* HfCp2Me2 adsorbed on bare W(110), undissociated, 0.88 molecules/nm²: rev-vdW-DF2 (remark: the same calculation in r2SCAN+rVV10 missed its lab check; partly dissociated, with a bond stretched by over 18%; at best metastable, as a reacted form is lower in r2SCAN+rVV10) adsorption energy, negative when adsorption is favourable -2.49 eV
* RuCp2 adsorbed on bare α-Al2O3(0001), undissociated, 0.73 molecules/nm²: r2SCAN+rVV10 (remark: not checked against measurements) adsorption energy, negative when adsorption is favourable -1.36 eV
* SiCl₄ bound to the silicon-terminated (10-11) face of hexagonal-phase MoSi₂: optB88-vdW//rev-vdW-DF2 (remark: the same calculation in rev-vdW-DF2 missed its lab check) surface binding energy of the adsorbate, Eb (negative if bound) -0.54 eV, formation energy referenced to gas-phase HCl, SiH₄ and H₂ -3.80 eV
* H₂O₂ adsorbed on the β-Si₃N₄(0001) surface bearing 6.0 F and 6.0 NH groups per nm², undissociated, 0.67 molecules/nm²: RPBE-D3//r2SCAN+rVV10 (remark: not checked against measurements) adsorption energy, negative when adsorption is favourable -0.45 eV
* HfCp(NMe2)3 adsorbed on bare CoSi2(111), ending in a Si-Co-Si trilayer, coverage 0.91 per nm², intact: vdW-DF2 (remark: not checked against measurements) adsorption energy, negative when adsorption is favourable -0.47 eV
* BF₃ precursor or reactant on a fluorinated monoclinic HfO₂(-111) surface with 18.3 fluorine atoms per nm², undissociated, 0.76 molecules/nm²: RPBE-D3//r2SCAN+rVV10 (remark: not checked against measurements; the surface is metastable, as it has a lower form; a bond of the surface opens) adsorption energy, negative when adsorption is favourable 0.00 eV
* PH₃/Si(100) adsorption system, bare p(2×2) substrate with buckled dimers, undissociated, 0.85 molecules/nm²: RPA+rSE@PBEsol//r2SCAN+rVV10 (remark: not checked against measurements) adsorption energy, negative when adsorption is favourable -1.13 eV
* atomic O adsorbed on bare Pt(111), coverage 0.94 per nm²: rev-vdW-DF2 (remark: the same calculation in r2SCAN+rVV10 missed its lab check) adsorption energy, negative when adsorption is favourable -4.39 eV, Ead referenced to 0.5 O₂ -1.31 eV
* (3-dimethylaminopropyl)dimethylindium adsorbed on bare wurtzite ZnO(10-10), coverage 0.75 per nm², intact: RPBE-D3//r2SCAN+rVV10 (remark: not checked against measurements; partly dissociated, with a bond stretched by over 18%) adsorption energy, negative when adsorption is favourable -2.38 eV
* CH₃F adsorbate on the (0001) surface of α-quartz SiO₂ with a geminal silanol coverage of 9.7 per nm², undissociated, 0.70 molecules/nm²: rev-vdW-DF2//r2SCAN+rVV10 (remark: the same calculation in r2SCAN+rVV10 missed its lab check) adsorption energy, negative when adsorption is favourable -0.24 eV
* HNMe2 adsorbed on bare α-MoO3(010), undissociated, 0.77 molecules/nm²: r2SCAN+rVV10 (remark: the gap nearly closes, so it's sensitive to the cell and method) adsorption energy, negative when adsorption is favourable -0.45 eV
* XeF₂ on H-terminated Si₀.₅Ge₀.₅(100)-(2×1), with one H per dimer atom, undissociated, 0.82 molecules/nm²: r2SCAN+rVV10 (remark: not checked against measurements; one random arrangement of the alloy; at best metastable, as a reacted form is lower in r2SCAN+rVV10) adsorption energy, negative when adsorption is favourable -0.33 eV
* NH₂ on the fluorinated rutile SnO₂(110) surface carrying 4.7 terminal and 4.7 bridging F atoms per nm², undissociated, 0.78 molecules/nm²: RPBE-D3//r2SCAN+rVV10 (remark: not checked against measurements; depends on the slab's thickness) adsorption energy, negative when adsorption is favourable -0.57 eV
* IrF₆/IrSi(011), Si-terminated, axes b < a < c: r2SCAN+rVV10//rev-vdW-DF2 (remark: the same calculation in rev-vdW-DF2 missed its lab check) surface binding energy of the adsorbate, Eb (negative if bound) -4.87 eV, formation energy E_f with respect to solid iridium and gaseous HF and H₂ 1.03 eV
* TiCl4 adsorbed on a free monolayer of MoSe2, coverage 0.66 per nm², intact: ωB97M-V//r2SCAN+rVV10 (remark: not checked against measurements) adsorption energy, negative when adsorption is favourable -0.51 eV
* SiI3N(C(CH3)(NCH(CH3)2))(CH(CH3)2) adsorbed on Si-terminated NiSi2(111): RPBE//rev-vdW-DF2 (remark: the same calculation in rev-vdW-DF2 missed its lab check; a lower, chelated state may have been missed) surface binding energy of the adsorbate, Eb (negative if bound) 0.97 eV, formation energy against CH₄(g), NH₃(g), SiH₄(g), HI(g) and H₂(g) 7.48 eV